At the DFT-HSE06 level, Ru at the Ti position in rutile TiO2 (charge -1, spin 1/2, about D2h symmetry, nucleus: Ru with 6 O at 2.00 to 2.05 Å, part of the defect and with the most spin) (remark: transition-metal guests' couplings missed their lab check; the orbital term is left out, and may be large) shows a ¹⁰¹Ru isotropic hyperfine constant of 74.8 MHz and a ¹⁰¹Ru anisotropic hyperfine constant b (A∥ = a + 2b) of 33.4 MHz.